- rhombohedral Li3O in R-3: DFT-r2SCAN net magnetization 0.00 μB/atom